Calculated properties

Formula & Space group & System & Functional & a-axis phonon thermal conductivity κ$_{ph}$ [W/(m K)] & κ$_{L}$,b [W/(m K)] & Lattice thermal conductivity along the c axis [W/(m K)] \\
\hline
LiCdBO3 & P-6 & at 600 K & DFT-r2SCAN & 2.2 & 2.2 & 5.5 \\